Simulation summary

We ran DFT (r2SCAN) on an In atom (bonded to 5 O; to 6 O without the defect; 3.17 Å from the defect) at interstitial H (charge -1; as a hydroxyl; nearest metals Ga at 2.6 Å, In at 2.7 Å, In at 2.8 Å, In at 2.9 Å and Zn at 2.9 Å) in a-InGaZnO (In:Ga:Zn = 1:4:1) (remark: such values missed their lab check, which had only other elements; a learned potential made the glass; metals trap two of the electrons, and in HSE06 such forms are almost never as stable as charge +1; includes a lasting rearrangement of the glass) and found that its nuclear quadrupole interaction constant C_Q(¹¹⁵In) is -149 MHz and its quadrupolar asymmetry parameter η_Q is 0.65.
When an In atom (bonded to 5 O; to 4 O without the defect; 3.06 Å from the defect) at an O vacancy holding two H (charge +2; as one H on metal and a hydroxyl; the missing O was bonded to 4 In; nearest metals In at 1.9 Å, In at 2.2 Å, In at 2.3 Å, In at 2.3 Å and Zn at 3.5 Å) in amorphous indium zinc oxide with an atomic In:Zn ratio of 1:1 is calculated with LAK on r2SCAN geometries (remark: such values missed their lab check, which had only other elements; a learned potential made the glass), the nuclear quadrupole interaction constant C_Q(¹¹⁵In) is 243 MHz.
We ran HSE06 on r2SCAN geometries on an In atom (bonded to 5 O; 3.14 Å from the defect) at an O vacancy holding one H (charge -1; as H on metal; the missing O was bonded to 1 Ga and 3 Zn; nearest metals Zn at 1.8 Å, Zn at 1.9 Å, Zn at 2.0 Å, Ga at 3.0 Å and In at 3.3 Å) in amorphous InGaZnO4 (a-InGaZnO4) (remark: such values missed their lab check, which had only other elements; a learned potential made the glass; it may ionize in a larger cell; metals trap two of the electrons, and in HSE06 such forms are almost never as stable as charge +1; the sign means little, as η is near 1) and found that its nuclear quadrupole interaction constant C_Q(¹¹⁵In) is 92 MHz.
When an In atom (bonded to 7 O; to 6 O without the defect; 2.54 Å from the defect) at interstitial H (charge -1; as H on metal; nearest metals In at 1.9 Å, In at 1.9 Å, In at 2.5 Å, In at 2.8 Å and Zn at 3.3 Å) in a-InGaZnO (In:Ga:Zn = 5:1:3) is calculated with LAK on r2SCAN geometries (remark: such values missed their lab check, which had only other elements; a learned potential made the glass; usually not the lowest form at this charge; the sign means little, as η is near 1), the nuclear quadrupole interaction constant C_Q(¹¹⁵In) is 275 MHz.
When an In atom (bonded to 4 O and 1 H; to 5 O without the defect; 1.93 Å from the defect) at an O vacancy holding two H (charge +2; as one H on metal and a hydroxyl; the missing O was bonded to 1 In and 3 Zn; nearest metals In at 2.0 Å, Zn at 2.1 Å, Zn at 2.3 Å, Zn at 2.8 Å and Zn at 3.1 Å) in amorphous In-Ga-Zn oxide (In:Ga:Zn = 3:1:1) is calculated with LAK on r2SCAN geometries (remark: such values missed their lab check, which had only other elements; a learned potential made the glass), the nuclear quadrupole interaction constant C_Q(¹¹⁵In) is 80 MHz.
We ran HSE06 on r2SCAN geometries on an In atom (bonded to 5 O; 3.90 Å from the defect) at an O vacancy holding one H (charge +1; as H on metal; the missing O was bonded to 1 In and 3 Ga; nearest metals Ga at 1.8 Å, In at 2.0 Å, Ga at 2.5 Å, Ga at 2.7 Å and Ga at 3.0 Å) in amorphous indium gallium oxide with an atomic In:Ga ratio of 1:1 (remark: such values missed their lab check, which had only other elements; a learned potential made the glass) and found that its nuclear quadrupole interaction constant C_Q(¹¹⁵In) is 189 MHz.
When an In atom (bonded to 6 O; 3.35 Å from the defect) at interstitial H (charge +1; as a hydroxyl; nearest metals Zn at 2.2 Å, Ga at 2.5 Å, In at 2.6 Å, In at 2.9 Å and In at 2.9 Å) in a-InGaZnO (In:Ga:Zn = 3:1:2) is calculated with HSE06 on r2SCAN geometries (remark: such values missed their lab check, which had only other elements; a learned potential made the glass), the nuclear quadrupole interaction constant C_Q(¹¹⁵In) is -73 MHz.
We ran DFT (r2SCAN) on an In atom (bonded to 6 O; 2.66 Å from the defect) at an O vacancy holding one H (charge -1; as H on metal; the missing O was bonded to 2 In and 2 Zn; nearest metals Zn at 1.8 Å, In at 2.0 Å, Zn at 2.3 Å, In at 2.7 Å and In at 3.7 Å) in a-InGaZnO (In:Ga:Zn = 5:1:6) (remark: such values missed their lab check, which had only other elements; a learned potential made the glass; it may ionize in a larger cell; metals trap two of the electrons, and in HSE06 such forms are almost never as stable as charge +1) and found that its nuclear quadrupole interaction constant C_Q(¹¹⁵In) is 226 MHz and its quadrupolar asymmetry parameter η_Q is 0.77.
When an In atom (bonded to 6 O at 2.13 to 2.29 Å) in amorphous In2O3 (a-In2O3) (melt-quench model no. 1, without defects) is calculated with r2SCAN with semicore states (remark: such values missed their lab check, which had only other elements; a learned potential made the glass), the nuclear quadrupole interaction constant C_Q(¹¹⁵In) is 173 MHz.
When an In atom (bonded to 5 O; 2.52 Å from the defect) at an O vacancy (charge 0; the missing O was bonded to 4 In; nearest metals In at 2.0 Å, In at 2.0 Å, In at 2.5 Å, In at 3.0 Å and Zn at 3.4 Å) in a-InGaZnO (In:Ga:Zn = 10:1:1) is calculated with LAK on r2SCAN geometries (remark: such values missed their lab check, which had only other elements; a learned potential made the glass; it may ionize in a larger cell), the nuclear quadrupole interaction constant C_Q(¹¹⁵In) is -358 MHz.
When an In atom (bonded to 6 O at 2.16 to 2.28 Å) in a-InGaZnO (In:Ga:Zn = 2:1:2) (melt-quench model no. 2, without defects) is calculated with HSE06 on r2SCAN geometries (remark: such values missed their lab check, which had only other elements; a learned potential made the glass), the nuclear quadrupole interaction constant C_Q(¹¹⁵In) is 136 MHz.
When an In atom (bonded to 6 O; 2.44 Å from the defect) at interstitial H (charge +1; as a hydroxyl; nearest metals In at 2.4 Å, In at 2.8 Å, In at 2.8 Å, In at 2.9 Å and Ga at 3.0 Å) in a-InGaZnO (In:Ga:Zn = 4:1:1) is calculated with LAK on r2SCAN geometries (remark: such values missed their lab check, which had only other elements; a learned potential made the glass), the nuclear quadrupole interaction constant C_Q(¹¹⁵In) is -220 MHz.